Simulation summary

We ran r2SCAN on tetragonal MgPt5As (P4/mmm) and found that its ΔHf is -0.53 eV atom⁻¹.

When CsNaSiF6 (F-43m) is calculated with HSE06, the calculated smallest direct gap is 9.06 eV, the mass density is 3.29 g cm⁻³ and the energy above the lowest-energy combination of other phases is 70 meV atom⁻¹.

When CsCl-type YZn is calculated with r2SCAN, the mass density is 5.65 g cm⁻³, the energy above the lowest-energy combination of other phases is -25 meV atom⁻¹, the cohesive energy Ec is 3.19 eV atom⁻¹ and the N(EF) is 0.92 per eV per atom.

When cubic ordered LaAs0.25P0.75 (Pm-3m) is calculated with r2SCAN+rVV10, the magnetic moment is 0.00 μ_B/atom.

When hexagonal strontium carbonate (P63mc) is calculated with HSE06, the calculated smallest direct gap is 6.14 eV.

We ran r2SCAN with spin-orbit coupling on trigonal LaGaAlH (P3m1) and found that its energy gap at the r²SCAN level with spin–orbit interaction is 0.00 eV.

We ran the learned potential PET-MAD, at its own relaxed structure and not DFT's on orthorhombic CaMgGaN (Cmcm) and found that its V0 (MLIP-relaxed structure) is 17.82 Å3/atom, its MLIP formation energy (MLIP-relaxed structures) is -0.770 eV atom⁻¹ and its ML-potential decomposition energy (negative if stable, all structures relaxed with the same potential) is 68 meV atom⁻¹.

We ran r2SCAN on orthorhombic LuAuAl (Pnma) and found that its ΔHf is -0.84 eV atom⁻¹.

When hexagonal Ac3Pt5 (P-62m) is calculated with r2SCAN, the magnetic moment is 0.00 μ_B/atom.

We ran r2SCAN on rhombohedral caesium iodate (R3m) and found that its mass density is 4.96 g cm⁻³, its energy above the lowest-energy combination of other phases is -102 meV atom⁻¹ and its cohesive energy Ec is 3.11 eV atom⁻¹. In the lab, CsIO3 (perovskite type, Pm-3m) shows a density of 5.049 g/cm³ (X-ray cell volume).

When Li2GeWO6 (R3) is calculated with PBEsol, the static k value is 33.8.

We ran HSE06 on BaMgSnS4 (I-4) and found that its calculated VBM–CBM gap is 3.82 eV.